Simulation summary

TmTl2KCl6 (R-3)
functional: r2SCAN+rVV10
electron effective mass: 0.81 m0

MoNi4Pd (F-43m)
functional: r²SCAN
4d orbital population per Mo atom (occupied states): 5.3
EF-referenced center of mass of the occupied Mo 4d partial DOS: -3.14 eV
3d orbital population per Ni atom (occupied states): 8.8
EF-referenced center of mass of the occupied Ni 3d partial DOS: -2.32 eV
4d orbital population per Pd atom (occupied states): 9.2
EF-referenced center of mass of the occupied Pd 4d partial DOS: -3.59 eV

Ba2SrPd (Immm)
functional: r2SCAN+rVV10
heat of formation: -0.34 eV per atom

C14H14BrNO5 (P21)
functional: r2SCAN+rVV10
volume: 9.8 Å3/atom